DSH predicts that MgCdZn2Te4 (space group I-4) has a computed largest gap near EF of 2.718 eV and a computed ε(lowest unoccupied) − ε(highest occupied) of 2.718 eV.